First-principles data

1. [Cu(C5H7NO4)(H2O)]- in aqueous media, distorted T-shaped, singlet, ligand bound by 1 amine N and 1 carboxyl O; ligand, in any protonation state: L-glutamate: ωB97M-V/SMD//B3LYP-D4 with no outer waters Wiberg index of the copper–amine nitrogen bond 0.23, Wiberg bond index between Cu and the carboxyl O of the ligand 0.07, Cu–O(water) Wiberg bond order 0.18
2. [Cu(C2H4NO2)(H2O)] dissolved in water, distorted T-shaped, singlet, ligand bound by 1 amine N and 1 carboxyl O; ligand, in any protonation state: glycinate: ωB97M-V/SMD//B3LYP-D4 with no outer waters Wiberg index of the copper–amine nitrogen bond 0.24, Wiberg bond index between Cu and the carboxyl O of the ligand 0.07, Cu–O(water) Wiberg bond order 0.18